CHGNet 0.3.0 (machine-learned potential) gives Pd2BaP2 in #123 (at a pressure of 1 GPa) (remark: without LO-TO splitting) a top optical phonon of 287 cm⁻¹.
PBE predicts that Al4PAs2Sb in #25 (remark: doubtful: it includes the strain energy of another functional's geometry) has an energy of formation of -0.41 eV per atom.